Simulation summary

Formula  System  Theory  Remark  Ionization potential (IP) at the face with the higher vacuum level [eV]  Ionisation potential referenced to the lower of the two faces' vacuum levels [eV]  E_vac − E_CBM at the surface with the higher vacuum level [eV]  Electron affinity relative to the lower of the film's two vacuum levels [eV]
T-phase (P42/nmc) Hf0.5Zr0.5O2 (112) film with 8 layers of metal ions and vacuum on both sides  hkl relative to a 3.6 Å × 3.6 Å × 5.2 Å cell, alternating Hf and Zr cation planes, each surface covered with 5 H2O per 37 Å² cell  r²SCAN+rVV10  not checked against measurements; it may have no barrier to the lower form; some molecules are loosely bound and turn easily; sensitive to the arrangement of H; only metastable; the k-mesh can miss a band edge  6.42  5.97  1.58  1.13